Calculated properties

We ran HSE06 on a selenium atom occupying a nitrogen lattice site (Se_N) in cubic BN (F-43m) (remark: a further charge may be stable; this method missed its lab check) and found that its highest stable charge state is 1 e and its q_min (lowest stable charge state) is 0.00 e.